- Ba2Ag2S2Se (space group C2/m), (001) face, 5.9 Å film: GGA-PBEsol VBM depth below vacuum 4.2 eV
- SrSeO3 (space group P21/m), (100) surface, 8.4 Å film: TASK VBM depth below vacuum 5.3 eV
- RbAg2Cl3, (010)-cut slab, about 8 Å thick (on the ordered crystal's own axes), with Na for the outermost Ag: HISS VBM depth below vacuum 6.9 eV
- Mg2Ga2S2Se3, sheet: HISS VBM depth below vacuum 5.7 eV
- AgAlO2 (space group I-42d), (110) face, 5.2 Å film: BLYP VBM depth below vacuum 5.5 eV
- CsAgCl2 (space group Cmcm), (001) surface, 8.3 Å film: GGA-PBEsol VBM depth below vacuum 5.4 eV
- CsHO (space group Pnma), (010) face, 8.6 Å film: WC VBM depth below vacuum 3.1 eV
- BaAg2SnS2Se2 (space group C2), (100) face, 4.1 Å film: r2SCAN meta-GGA VBM depth below vacuum 5.8 eV
- Cd3SnSe4 (space group I-42m), (100) face, 6.2 Å film: GGA-PBEsol VBM depth below vacuum 5.7 eV
- CaMg5P4 (space group P-3m1), (11-20) face, 8.4 Å film: GGA-PBEsol VBM depth below vacuum 4.4 eV
- BiSb5SeTe8 (space group Cm), ultrathin sheet, 2 layers: mBEEF (remark: doubtful) VBM depth below vacuum 5.1 eV
- MnSe2O5 (space group C2/c), (001) face, 12.7 Å film: HISS VBM depth below vacuum 7.0 eV
- antifluorite Ca2Sn, (111) face, 8.6 Å film: HSE06 hybrid DFT VBM depth below vacuum 3.2 eV
- CdSnSCl2 (space group Cmcm), ultrathin sheet, 1 layer: HSE12s VBM depth below vacuum 6.7 eV
- Te2As2S, ultrathin sheet: TM (remark: doubtful: the k-points may have missed a band edge, or a crossing of bands) VBM depth below vacuum 5.3 eV
- ordered W0.5Mo0.5Te2 (space group Cmm2), ultrathin sheet, 3 layers: DFT-LDA VBM depth below vacuum 5.1 eV
- FrGaS2 (space group C2/c), (001) face, 10.9 Å film: HSE06 hybrid DFT VBM depth below vacuum 5.9 eV
- Pb4SSeTe2 (space group C2/m), (010) face, 11.0 Å film: GGA-PBEsol VBM depth below vacuum 4.5 eV
- AgPb2ClBr4 (space group C2/m), (100) face, 17.8 Å film: HSE12 VBM depth below vacuum 7.3 eV
- LaO2 (space group Amm2), (010) surface, 3.7 Å film: GGA-PBEsol VBM depth below vacuum 3.8 eV
- KPbF2Br (space group Cmcm), (100) face, 11.9 Å film: HISS VBM depth below vacuum 7.4 eV
- NaCuC2 (space group P4/mmm), (110) face, 10.5 Å film: HSE06 hybrid DFT VBM depth below vacuum 6.0 eV
- Sn2HfF8, ultrathin sheet: HSE06 hybrid DFT VBM depth below vacuum 7.2 eV
- CdSnAsSb (space group Cc), (010) face, 4.5 Å film: GGA-PBEsol VBM depth below vacuum 5.1 eV